First-principles data

crystal, space group, system, theory, remark, result
Sr2In2SnPb, P3m1, on the lattice of Sr2In2GaPb, optB88-vdW, -, electronic DOS in a window of about ±0.2 eV centered on the Fermi energy 0.310 states/eV per atom
tetragonal tantalum disilicide (TaSi2), I4/mmm, on the lattice of ZrSi2, DFT-LDA, -, electronic DOS in a window of about ±0.2 eV centered on the Fermi energy 0.301 states/eV per atom; average Fermi velocity 6.815 10⁵ m/s
hexagonal Zr2PbO3, P-6m2, -, PW91, -, electronic DOS in a window of about ±0.2 eV centered on the Fermi energy 0.555 states/eV per atom
trigonal ZrTiVN3, P3m1, -1.6% uniaxial strain along [1-100], MS2, -, electronic DOS in a window of about ±0.2 eV centered on the Fermi energy 0.488 states/eV per atom
trigonal CdSnSe2, P3m1, on the lattice of CdZnSe2, DFT-LDA, -, electronic DOS in a window of about ±0.2 eV centered on the Fermi energy 0.238 states/eV per atom; average Fermi velocity 5.701 10⁵ m/s
monoclinic FeAl2B6, C2/m, -, PW91, -, electronic DOS in a window of about ±0.2 eV centered on the Fermi energy 0.220 states/eV per atom; spin polarization near the Fermi level -14.89 %; max. atomic spin moment m_s 2.136 μB
orthorhombic Ni3GeSi, Cmcm, +4.5% shear strain between [001] and [100], LAK, -, electronic DOS in a window of about ±0.2 eV centered on the Fermi energy 0.403 states/eV per atom
hexagonal HfRhSi, P-62m, -, r2SCAN meta-GGA, -, electronic DOS in a window of about ±0.2 eV centered on the Fermi energy 0.525 states/eV per atom
orthorhombic Ta2IrCo5, Amm2, -, DFT-LDA, -, electronic DOS in a window of about ±0.2 eV centered on the Fermi energy 0.874 states/eV per atom
gamma-TiCu, P4/nmm, -, DFT-LDA, -, electronic DOS in a window of about ±0.2 eV centered on the Fermi energy 0.582 states/eV per atom; average Fermi velocity 3.906 10⁵ m/s
Pd2GeSi, P21/m, +1.2% biaxial strain in the (001) plane, optB88-vdW, -, electronic DOS in a window of about ±0.2 eV centered on the Fermi energy 0.241 states/eV per atom
monoclinic PdMoTe4, P2/m, on the lattice of PtMoTe4, rev-vdW-DF2, -, electronic DOS in a window of about ±0.2 eV centered on the Fermi energy 0.734 states/eV per atom
cubic Ru2Cu, Fm-3m, on the lattice of Al2Cu, r2SCAN meta-GGA, -, electronic DOS in a window of about ±0.2 eV centered on the Fermi energy 1.673 states/eV per atom; average Fermi velocity 3.299 10⁵ m/s
orthorhombic Mn5FeSi2, Amm2, -, r2SCAN+rVV10, -, electronic DOS in a window of about ±0.2 eV centered on the Fermi energy 0.660 states/eV per atom; spin polarization near the Fermi level -35.01 %; max. atomic spin moment m_s 3.138 μB
tetragonal Mo4N3, I4/mmm, -, AM05, -, electronic DOS in a window of about ±0.2 eV centered on the Fermi energy 0.871 states/eV per atom
tetragonal ordered Hf0.5Ti0.5Se2, I-4m2, -, DFT (PBE), doubtful, electronic DOS in a window of about ±0.2 eV centered on the Fermi energy 0.177 states/eV per atom
tetragonal BaCaMn2Bi4, P4mm, +2% biaxial strain in the (100) plane, WC, not the ground state; doubtful, electronic DOS in a window of about ±0.2 eV centered on the Fermi energy 0.680 states/eV per atom
Ag2PdSn, Pm, +2% biaxial strain in the (001) plane, r2SCAN meta-GGA, -, electronic DOS in a window of about ±0.2 eV centered on the Fermi energy 0.358 states/eV per atom; E(ε) − E(0) 5.582 meV atom⁻¹; average in-plane stress (tensile positive) 2.638 GPa
cubic Sc3PbC, Pm-3m, "+1.5% biaxial strain in the (001) plane, other dimensions held", DFT (PBE), -, electronic DOS in a window of about ±0.2 eV centered on the Fermi energy 0.546 states/eV per atom; E(ε) − E(0) 6.258 meV atom⁻¹; average in-plane stress (tensile positive) 3.431 GPa
SrAl2Ge2, P-3m1, on the lattice of SrAl2Si2, r2SCAN meta-GGA, -, electronic DOS in a window of about ±0.2 eV centered on the Fermi energy 0.061 states/eV per atom
zinc-blende TaN, F-43m, -, PW91, -, electronic DOS in a window of about ±0.2 eV centered on the Fermi energy 0.642 states/eV per atom; average Fermi velocity 3.858 10⁵ m/s
Co2GeSi, P4/mmm, -, r2SCAN meta-GGA, -, electronic DOS in a window of about ±0.2 eV centered on the Fermi energy 0.382 states/eV per atom; average Fermi velocity 4.736 10⁵ m/s; spin polarization near the Fermi level -21.18 %; max. atomic spin moment m_s 0.800 μB
cubic Zr3Cu, Pm-3m, -, revPBE, -, electronic DOS in a window of about ±0.2 eV centered on the Fermi energy 1.300 states/eV per atom; average Fermi velocity 2.726 10⁵ m/s
orthorhombic NbTa5IrPt, Pmm2, on the lattice of NbMo5IrPt, vdW-DF-cx, -, electronic DOS in a window of about ±0.2 eV centered on the Fermi energy 0.650 states/eV per atom